We ran PBE+D3(BJ) on a neutral In-on-Ga antisite in In3GaSe4 in P3m1 (32-atom cell) and found that its mean radial displacement of the defect's first coordination shell (positive outward) is 0.132 Å and its largest displacement of a host atom is 0.171 Å.

When a neutral Au vacancy in SrAu2Se4 in I41/a (28-atom cell) is calculated with DFT-LDA, the mean radial displacement of the defect's first coordination shell (positive outward) is -0.437 Å and the largest displacement of a host atom is 0.959 Å.